{"formula": "α-Ga4GeO8", "xc": "DFT (r2SCAN)", "mass per unit volume [g/cm^3]": 5.65, "decomposition energy (negative if stable) [meV atom⁻¹]": 1, "atomisation energy per atom [eV per atom]": 4.94}